First-principles data

Calculations on rhombohedral Zn3Mg2S2Te3 in R3m with TASK yield a theoretical E_gap of 2.0 eV. Calculations on orthorhombic SnCa2O4 in Pnma with sX-LDA yield a theoretical E_gap of 3.8 eV. Measurements on SnCa2O4 (Pbam) find a band gap of 5.05 eV.